{"compound": "Y2ZnMnO6", "space_group": "C2/m", "system": "Sb substituting for Mn, 1 in 4", "method": "r2SCAN", "remark": "doubtful: two programs disagree under PBEsol", "substitution energy [eV]": 2.7}
{"compound": "Hf3C2Si", "space_group": "P6_3/mmc, No. 194", "system": "molybdenum dopant on a hafnium site (3-fold site), 1 out of 18", "method": "HSE06", "remark": "doubtful: it includes the strain energy of another functional's geometry", "substitution energy [eV]": 1.7}
{"compound": "ordered Sn0.2Si0.8", "space_group": "C2/c, No. 15", "system": "bismuth dopant on a silicon site (site 2 of 4), 1 out of 24", "method": "optB88-vdW", "remark": "doubtful: it includes the strain energy of another functional's geometry", "substitution energy [eV]": 1.2}
{"compound": "SrPt4P6", "space_group": "C2/c, No. 15", "system": "arsenic dopant on a phosphorus site (site 3 of 3), 1 out of 24", "method": "WC", "remark": "doubtful: it includes the strain energy of another functional's geometry", "substitution energy [eV]": 0.6}
{"compound": "ordered In0.5Ga0.5N", "space_group": "Pm, No. 6", "system": "lead dopant on an indium site (site 2 of 3), 1 out of 6", "method": "HSE06", "substitution energy [eV]": 2.6}
{"compound": "ZrTeS4", "space_group": "Pmn2_1, No. 31", "system": "phosphorus dopant on a sulfur site (site 1 of 4), 1 out of 16", "method": "HSE06+D3(BJ)", "remark": "doubtful: it includes the strain energy of another functional's geometry", "substitution energy [eV]": 2.7}
{"compound": "ZrSiO4", "space_group": "I41/amd", "system": "H substituting for O, 1 in 24", "method": "WC", "remark": "doubtful: it includes the strain energy of another functional's geometry", "substitution energy [eV]": 6.5}
{"compound": "HfPtGe", "space_group": "Pnma, No. 62", "system": "tin dopant on a germanium site, 1 out of 8", "method": "r2SCAN", "substitution energy [eV]": 1.1}
{"compound": "Pt2Cu4Al9", "space_group": "R3, No. 146", "system": "gold dopant on a platinum site (site 2 of 2), 1 out of 4", "method": "PBEsol", "substitution energy [eV]": 1.8}
{"compound": "Sn3Ge8Si", "space_group": "Cm, No. 8", "system": "arsenic dopant on a germanium site (site 8 of 8), 1 out of 24", "method": "r2SCAN", "remark": "doubtful", "substitution energy [eV]": 0.3}
{"compound": "rhombohedral BiFeO3", "space_group": "R3c", "system": "Zr substituting for Fe, 1 in 8", "method": "r²SCAN+rVV10", "substitution energy [eV]": -4.6}
{"compound": "TaSi2", "space_group": "P3112", "system": "Ag substituting for Ta, 1 in 9", "method": "r2SCAN", "substitution energy [eV]": 4.2}